crystal	system	functional	remark	mean energy of the lowest Mo d resonance in the minority spin channel of the conduction band relative to the VBM [eV]	lowest minority-spin conduction-band Mo d level, bottom relative to E_VBM [eV]	top of the lowest minority-spin Mo d level in the conduction band above the valence band edge [eV]	occupancy of the lowest Mo d level in the conduction band, minority spin [%]	share on Mo of the lowest minority-spin Mo d level in the conduction band [%]
Mo-substituted rutile GeO2 (P42/mnm) ([Mo] = 1.5×10²¹ cm⁻³, 4.17% of Ge sites)	periodic array of neutral dopants, at the undoped r2SCAN lattice, no spin-orbit coupling	LAK on r2SCAN geometries	not checked against measurements	3.84	3.73	3.93	0.0	79